## HfO4Zr (Pc, no. 7), complex formed by a substitutional Sc impurity at the Hf site and a substitutional Ta impurity at the Hf site, polar orthorhombic phase, Hf and Zr in alternate (001) planes, charge -1, spin 1/2, about C1 symmetry, nucleus: Ta with 7 O at 2.04 to 2.28 Å, part of the defect and with the most spin
hybrid DFT (HSE06) results
remark: transition-metal guests' couplings missed their lab check; much of the isotropic part may be the PAW potential's error; the PAW potential made test molecules' isotropic parts too large; the orbital term is left out, and may be large; the isotropic part lacks core polarization; in a test radical the isotropic part was over 25% off the all-electron value
¹⁸¹Ta isotropic hyperfine constant a: -466 MHz